First-principles data

Sr3Cu4As4 (space group P-3m1), neutral Cu vacancy (V_Cu) (3-fold site), 33-atom cell, from the pure elements / SOGGA (remark: doubtful: it includes the strain energy of another functional's geometry) / ΔE_f: 0.71 eV
In3GaS4Te2 (space group Cm), neutral In vacancy (V_In) (site 3 of 3), 30-atom cell, from the pure elements / DFT-r2SCAN (remark: doubtful: a missing or small moment may come from starting with too little spin, or none) / ΔE_f: 2.46 eV
Sc2ZnSnN4 (space group Pm), neutral Sn vacancy (V_Sn), 32-atom cell, from the pure elements / mBEEF (remark: doubtful: it includes the strain energy of another functional's geometry) / ΔE_f: 6.44 eV
Cd4SSe3 (space group Amm2), neutral antisite S on the Se sublattice (S_Se) (site 1 of 2), 32-atom cell, from the pure elements / DFT (LDA) (remark: doubtful: it includes the strain energy of another functional's geometry) / ΔE_f: -0.16 eV
InAl3As3Sb (space group C2), neutral As vacancy (V_As) (next to 2 Al and 2 In), 48-atom cell, from the pure elements / TM (remark: doubtful: it includes the strain energy of another functional's geometry) / ΔE_f: 2.99 eV
La8As5P (space group I-4), neutral La vacancy (V_La) (3-fold site), 28-atom cell, from the pure elements / DFT-r2SCAN / ΔE_f: 1.67 eV
Ba4GeP (space group P4/mmm), neutral P vacancy (V_P), 24-atom cell, from the pure elements / r²SCAN+SOC (remark: doubtful: it includes the strain energy of another functional's geometry) / ΔE_f: 3.59 eV
Ga3AlP4 (space group P3m1), neutral Ga-on-P antisite (site 3 of 8), 48-atom cell, from the pure elements / vdW-DF2 (remark: doubtful: it includes the strain energy of another functional's geometry) / ΔE_f: 2.47 eV
SrRu2GeP (space group I4mm), neutral Ge interstitial (Ge_i), 25-atom cell, from the pure elements / DFT-r2SCAN / ΔE_f: 3.40 eV
Ga2TaSbO8 (space group Cmmm), neutral O vacancy (V_O) (next to 1 Ga, 1 Sb and 1 Ta), 24-atom cell, from the pure elements / DFT (LDA) (remark: doubtful: it includes the strain energy of another functional's geometry) / ΔE_f: 3.96 eV
Mg4Au3Ga (space group P4/mmm), neutral Ga vacancy (V_Ga), 32-atom cell, from the pure elements / DFT-HSE06 (remark: doubtful: it includes the strain energy of another functional's geometry) / ΔE_f: -0.08 eV
Sn3GeO8 (space group Cm), neutral antisite Ge on the Sn sublattice (Ge_Sn) (site 3 of 3), 36-atom cell, from the pure elements / DFT-PBEsol / ΔE_f: 0.18 eV
Hf6PtSn (space group Pm-3), neutral antisite Hf on the Pt sublattice (Hf_Pt), 32-atom cell, from the pure elements / SCAN+rVV10 (remark: doubtful: it includes the strain energy of another functional's geometry) / ΔE_f: 3.68 eV
SnGe (space group R3m), neutral Ge interstitial (Ge_i), 32-atom cell, Sn-rich / rSCAN (remark: doubtful: it includes the strain energy of another functional's geometry) / ΔE_f: 2.85 eV
Cd3HgZn3S7 (space group R3m), neutral Cd vacancy (V_Cd) (site 2 of 3), 42-atom cell, from the pure elements / SevenNet-0 (machine-learned potential) / ΔE_f: 2.94 eV
HfZr3S4Se4 (space group P1), neutral Se interstitial (Se_i), 24-atom cell, from the pure elements / rVV10 (remark: doubtful: it relaxed to a cell whose proportions differ from the given one's by over 8%) / ΔE_f: 1.72 eV
scheelite-type CaSeO4, neutral O vacancy (V_O), 24-atom cell, from the pure elements / DFT-PBEsol / ΔE_f: 1.09 eV
Ti5Nb3C2N6 (space group Pm), neutral C vacancy (next to 4 Nb and 2 Ti), 32-atom cell, from the pure elements / DFT-r2SCAN / ΔE_f: 0.80 eV
MgHfPt2Sb2 (space group Fdd2), neutral Hf vacancy (V_Hf), 24-atom cell, from the pure elements / DFT-PBEsol / ΔE_f: 3.16 eV
PdZrWSe6, neutral antisite W on the Se sublattice (W_Se) (site 3 of 6) in a sheet, 27-atom cell, from the pure elements / DFT-PBEsol / ΔE_f: 3.07 eV
Cs2TlTiCl6 (space group R-3), neutral Cs vacancy (V_Cs), 30-atom cell, from the pure elements / DFT-HSE06 (remark: doubtful: it includes the strain energy of another functional's geometry) / ΔE_f: 3.83 eV
AgHgF6 (space group P-1), neutral Hg interstitial, 32-atom cell, from the pure elements / DFT-HSE06 (remark: doubtful: it includes the strain energy of another functional's geometry) / ΔE_f: -4.62 eV
TaW3S3Se5 (space group Cm), neutral Ta-on-W antisite (next to 1 S and 5 Se), 24-atom cell, from the pure elements / optB88-vdW (remark: doubtful: it includes the strain energy of another functional's geometry) / ΔE_f: -0.69 eV
NbMo3Se8 (space group P-6m2), neutral Se vacancy (V_Se) (site 4 of 4), 36-atom cell, from the pure elements / rev-vdW-DF2 / ΔE_f: 3.10 eV
AuAg2In (space group I4/mmm), neutral Ag vacancy (V_Ag), 36-atom cell, from the pure elements / MACE-MPA-0 (machine-learned potential) / ΔE_f: 0.38 eV
FeRh4AuGa2 (space group P4/mmm), neutral antisite Rh on the Ga sublattice (Rh_Ga) (next to 4 Fe and 8 Rh), 32-atom cell, from the pure elements / DFT-HSE06 (remark: doubtful: it includes the strain energy of another functional's geometry) / ΔE_f: 2.58 eV
Mn2Fe9Co5 (space group P4/mmm), neutral Mn vacancy (site 1 of 2), 32-atom cell, from the pure elements / DFT-PBEsol / ΔE_f: 1.63 eV
Ru4Al3B2 (space group P4/mmm), neutral Al vacancy (V_Al) (next to 2 Al, 4 B and 8 Ru), 36-atom cell, from the pure elements / BEEF-vdW (remark: doubtful: it includes the strain energy of another functional's geometry) / ΔE_f: 2.24 eV
In2Al2AsSb3 (space group P-4m2), neutral Al vacancy (V_Al), 32-atom cell, from the pure elements / DFT-r2SCAN / ΔE_f: 3.03 eV
Pd3Sb2S2 (space group I213), neutral S vacancy (V_S), 28-atom cell, from the pure elements / DFT-HSE06 (remark: doubtful: it includes the strain energy of another functional's geometry) / ΔE_f: 1.03 eV
ZrW2MoS8 (space group Cm), neutral W vacancy (V_W), 24-atom cell, from the pure elements / r²SCAN+D3(BJ) / ΔE_f: 6.04 eV
Ca4Al3Si (space group Pmm2), neutral H interstitial, 32-atom cell, from the pure elements / AM05 (remark: doubtful: it includes the strain energy of another functional's geometry) / ΔE_f: -0.42 eV